{"compound": "Al9Sr4Ba", "space_group": "R-3m", "method": "PBE+D3", "remark": "doubtful: it includes the strain energy of another functional's geometry", "energy of mixing from Sr5Al9 and Ba5Al9 in the R-3m structure [meV/atom]": -6.687}